Calculated properties

PbGeSSe (space group No. 123) by SevenNet-l3i5 (machine-learned potential) → Voigt–Reuss–Hill shear modulus 30.36 GPa, E_Hill 77.16 GPa, stiffness matrix element C11 97.61 GPa, stiffness matrix element C12 62.47 GPa, stiffness matrix element C13 11.07 GPa, stiffness matrix element C33 140.7 GPa
CsHgSb (space group No. 194) by GGA-PBE → K_0 19 GPa
Al4NP3 (space group R3m), on the lattice of Ga4NP3 by HSE03 → computed VBM–CBM gap 0.96 eV
CrF2 (space group P21/c), -1.2% biaxial strain in the (100) plane by PBE+D3(BJ) → lowest zone-center optical phonon frequency (negative if imaginary) 66.71 cm^-1
ThAu2 (space group P6/mmm), at 1.5 GPa by r²SCAN → lowest zone-center optical phonon frequency (negative if imaginary) 64.84 cm^-1
fluorite-type CrO2 by HSEsol → maximum spin magnetic moment on a single atom 2.329 Bohr magnetons
Sr2HfTiO6 (space group No. 127) by GGA-PBEsol (remark: doubtful) → hole effective mass m_h* harmonically averaged over directions 1.718 m₀
WMo3O12 (space group Pm) by GGA-PBEsol (remark: doubtful: it includes the strain energy of another functional's geometry) → heat of formation -1.97 eV atom⁻¹